{"compound": "Hg2Zn3SeTe4", "space_group": "R3m", "system": "(11-20) surface, 8.7 Å film", "method": "PBEsol+U", "remark": "doubtful: it includes the strain energy of another functional's geometry", "surface energy [J/m2]": 0.2}
{"compound": "CuAu-type IrNb", "system": "substitutional Lu on the Nb site (LuNb), 25% Lu", "method": "PBEsol+DMFT", "largest lasting moment of a d shell in the paramagnet [μB]": 0.147, "largest instantaneous moment of a d shell [μB]": 1.734}